Calculated properties

Ge2SbTe2I3 (space group Cmcm) by rev-vdW-DF2 => density of states within about 0.4 eV of the Fermi level 0.152 states/eV per atom
Nb$_{3}$W$_{3}$C$_{5}$ (space group Cm, #8), (001) plane strained biaxially by +0.8% by PBE => density of states within about 0.4 eV of the Fermi level 0.412 states/eV per atom, energy relative to the unstrained cell 1.770 meV/atom, mean in-plane stress, positive in tension 3.473 GPa
Li$_{6}$CoMnN$_{4}$ (space group I222, #23), (001) plane strained biaxially by +1.5% by WC (remark: doubtful) => density of states within about 0.4 eV of the Fermi level 0.416 states/eV per atom, energy relative to the unstrained cell 3.906 meV/atom, mean in-plane stress, positive in tension 4.559 GPa
AuCu$_{3}$Sn$_{4}$ (space group C2, #5), +1% biaxial strain parallel to (001), zero out-of-plane strain by LDA => density of states within about 0.4 eV of the Fermi level 0.324 states/eV per atom, energy relative to the unstrained cell 2.656 meV/atom, mean in-plane stress, positive in tension 2.170 GPa
HfTiV$_{2}$O$_{8}$ (space group P2, #3), (001) plane strained biaxially by +1.6% by PW91 => density of states within about 0.4 eV of the Fermi level 0.363 states/eV per atom, spin polarisation near the Fermi level 99.20 %, largest spin moment on one atom 1.067 μB
ZrTi$_{7}$Si$_{8}$ (space group Pmmm, #47) by PBEsol => density of states within about 0.4 eV of the Fermi level 0.593 states/eV per atom
TaNbW2S8 (space group Cmmm), +1.5% shear strain between [001] and [100] by GFN1-xTB (tight binding) => density of states within about 0.4 eV of the Fermi level 0.643 states/eV per atom, energy relative to the unstrained cell 0.938 meV/atom, shear stress 1.060 GPa
Pb3Nb2SnO9 (space group P4mm) by PBE => density of states within about 0.4 eV of the Fermi level 0.216 states/eV per atom
HfTa$_{2}$C$_{3}$ (space group Cmmm, #65) by PBEsol => density of states within about 0.4 eV of the Fermi level 0.279 states/eV per atom, energy relative to the I4/mmm order -4.548 meV/atom
WAsI (space group Pm, #6), (001) plane strained biaxially by -3% by vdW-DF-C09 => density of states within about 0.4 eV of the Fermi level 0.497 states/eV per atom, energy relative to the unstrained cell 23.51 meV/atom, mean in-plane stress, positive in tension -5.975 GPa
WMo2ReS8 (space group Pmm2), +3% uniaxial strain along [100] by r²SCAN+rVV10 => density of states within about 0.4 eV of the Fermi level 0.253 states/eV per atom
Ga6N3P2As (space group P3m1), -2.4% biaxial strain in the (0001) plane by LDA => density of states within about 0.4 eV of the Fermi level 0.089 states/eV per atom
Fe2PtNi5 (space group Pmm2) by vdW-DF-C09 => density of states within about 0.4 eV of the Fermi level 0.893 states/eV per atom, spin polarisation near the Fermi level -54.16 %, largest spin moment on one atom 2.868 μB
FeNi2O4 (space group Fd-3m), +0.8% biaxial strain in the (001) plane by PBEsol (remark: doubtful) => density of states within about 0.4 eV of the Fermi level 0.818 states/eV per atom
Hf$_{2}$Zr$_{5}$CN$_{6}$ (space group Cm, #8), (001) plane strained biaxially by +1.2% by PBEsol => density of states within about 0.4 eV of the Fermi level 0.298 states/eV per atom, energy relative to the unstrained cell 5.240 meV/atom, mean in-plane stress, positive in tension 5.921 GPa
Hf$_{2}$ZrNbO$_{8}$ (space group P$\bar{4}$m2, #115), uniaxial [110] strain of +1.5%, laterally clamped by PBE (remark: doubtful: the average over energy may be far from the value at the Fermi level itself, and can even change the other way) => density of states within about 0.4 eV of the Fermi level 0.259 states/eV per atom
PdNi (space group Pmmn, #59), ↑↓↑↓ spin stacking of (110) planes by LDA (remark: doubtful) => density of states within about 0.4 eV of the Fermi level 1.862 states/eV per atom
WRu3O8 (space group Cmmm) by LDA => density of states within about 0.4 eV of the Fermi level 0.516 states/eV per atom
Cd2PbO4 (space group Pbam) by LDA => density of states within about 0.4 eV of the Fermi level 0.034 states/eV per atom
L21 MnNi$_{2}$Si by PW91 (remark: doubtful: the average over energy may be far from the value at the Fermi level itself, and can even change the other way) => density of states within about 0.4 eV of the Fermi level 0.650 states/eV per atom
VMoGe$_{4}$ (space group P2$_{1}$/m, #11), -2% [100] uniaxial strain by PBEsol => density of states within about 0.4 eV of the Fermi level 0.433 states/eV per atom, energy relative to the unstrained cell 4.469 meV/atom, uniaxial stress, positive in tension -4.577 GPa
Co$_{3}$NiSi$_{8}$ (space group Cmmm, #65) by RPBE => density of states within about 0.4 eV of the Fermi level 0.269 states/eV per atom
Rh$_{5}$PtB$_{6}$ (space group R32, #155), (0001) plane strained biaxially by -1% by PBE (remark: doubtful) => density of states within about 0.4 eV of the Fermi level 0.239 states/eV per atom
AlB6N6P (space group Fmm2) by GFN1-xTB (tight binding) => density of states within about 0.4 eV of the Fermi level 0.080 states/eV per atom